DFT results

ordered GeSe0.75S0.25 (space group P-1, triclinic), Sr substitutional on Ge, an ordered alloy, on the 2i site with 1 S + 2 Se neighbours at a mean 2.53 Å, with the pure elements as reservoirs by rev-vdW-DF2 with HSE06 band edges (remark: not converged with the cell's size; not checked against measurements) → defect formation enthalpy with the Fermi energy at midgap -3.26 eV, thermodynamically stable charge state at E_F = E_VBM + E_g/2 0.00 e
ZrSiO4 (space group I41/amd), Ni on Si's site, with the pure elements as reservoirs by r²SCAN with HSE06 band edges (remark: not checked against measurements) → defect formation enthalpy with the Fermi energy at midgap 7.23 eV, thermodynamically stable charge state at E_F = E_VBM + E_g/2 -1 e
zincblende indium antimonide, interstitial Li, with the pure elements as reservoirs by r²SCAN+rVV10 with HSE06 band edges (remark: an unsure finite-size correction; a lower state may be missing; not checked against measurements) → defect formation enthalpy with the Fermi energy at midgap -0.96 eV, thermodynamically stable charge state at E_F = E_VBM + E_g/2 1 e
luzonite-type Ga0.75Al0.25As, Pt substitutional on Al, an ordered alloy, with the pure elements as reservoirs by rev-vdW-DF2 with HSE06 band edges (remark: a lower state may be missing; not checked against measurements) → defect formation enthalpy with the Fermi energy at midgap 2.21 eV, thermodynamically stable charge state at E_F = E_VBM + E_g/2 -1 e
ordered AlSb0.5As0.5 (space group P-4m2, tetragonal), B substitutional on As, an ordered alloy, with the pure elements as reservoirs by HSE06 (remark: not checked against measurements) → defect formation enthalpy with the Fermi energy at midgap 3.25 eV, thermodynamically stable charge state at E_F = E_VBM + E_g/2 -2 e, defect formation energy of the 0 charge state for E_F at the valence band edge 3.83 eV, defect formation energy of the -1 charge state for E_F at the valence band edge 4.09 eV, defect formation energy of the -2 charge state for E_F at the valence band edge 4.59 eV
MgZnO2 (space group Pmc21), interstitial F, an ordered alloy, with the pure elements as reservoirs by r²SCAN with HSE06 band edges (remark: a lower state may be missing; not checked against measurements) → defect formation enthalpy with the Fermi energy at midgap -0.88 eV, thermodynamically stable charge state at E_F = E_VBM + E_g/2 -1 e
Mg3CdTe4 (space group P-43m), interstitial Ta, an ordered alloy, with the pure elements as reservoirs by r²SCAN+rVV10 with HSE06 band edges (remark: a lower state may be missing; not checked against measurements) → defect formation enthalpy with the Fermi energy at midgap 3.72 eV, thermodynamically stable charge state at E_F = E_VBM + E_g/2 2 e
Al4Sb3As (space group P-43m), W on Al's site, an ordered alloy, with the pure elements as reservoirs by r²SCAN+rVV10 with HSE06 band edges (remark: not checked against measurements) → defect formation enthalpy with the Fermi energy at midgap 3.96 eV, thermodynamically stable charge state at E_F = E_VBM + E_g/2 1 e